Calculated properties

compound & system & functional & remark & result \\
\hline
2H-aluminium nitride & Ge-Hf pair (Ge_Al–Hf_Al), charge +1, spin 1/2, about C1 symmetry, nucleus: N with 3 Al at 1.89 to 1.91 Å and 1 Ge at 1.92 Å, 1.92 Å from the atom with the most spin & r2SCAN on HSE06 geometries & this charge is never the stable one; in a test radical the isotropic part was over 25% off the all-electron value & isotropic ¹⁴N hyperfine coupling a 40.9 MHz; axial ¹⁴N hyperfine coupling b (A∥ = a + 2b) 3.65 MHz \\
a-InGaZnO4 (cooling rate 270 K/ps) & In atom (bonded to 6 O; 3.97 Å from the defect) at an O vacancy holding one H (charge -1; as H on metal; the missing O was bonded to 1 In, 1 Ga and 2 Zn; nearest metals Ga at 1.7 Å, Zn at 1.9 Å, In at 2.1 Å, Zn at 2.2 Å and Zn at 3.4 Å) & r²SCAN & such values missed their lab check, which had only other elements; a learned potential made the glass; metals trap two of the electrons, and in HSE06 such forms are almost never as stable as charge +1 & quadrupole coupling C_Q of ¹¹⁵In -219 MHz; field-gradient asymmetry η 0.82 \\